At the r²SCAN+rVV10 level, the band of the O-H stretch of weakly hydrogen-bonded OH bonded to Si (the 3rd highest in wavenumber of 3 such; one mode per cell) at the reacting site after the step Hf-O-H* + TiCl4 → Hf-O-TiCl3* + HCl (earlier: HfCl4 binds at O-H and loses Cl as HCl, then H2O replaces the grafted group's Cl with OH, releasing HCl (three times)) on α-cristobalite SiO2(101) with 4.9 single silanols per nm² (1.6 nm² cell) (remark: the product may have lower forms) shows a mean length of the stretching bonds of 0.972 Å, a Cartesian force constant between the bond's two atoms (along the bond) of 44.6 eV/Å² and a hydrogen-bond length from H to Cl of 2.35 Å.